Computed values

3C-SiC (space group F-43m), Al on Si's site next to Al on Si's site, 3C polytype, charge -1, spin 1/2, about C2v symmetry, nucleus: C with 3 Si at 1.85 to 1.87 Å and 1 Al at 2.01 Å, 3.13 Å from the atom with the most spin, mean of 2 alike
functional: DD-PBE0 on HSE06 geometries
isotropic ¹³C hyperfine coupling a: 16.9 MHz
axial ¹³C hyperfine coupling b (A∥ = a + 2b): 12.1 MHz
net spin on the atom (in its Voronoi cell): 0.117 electrons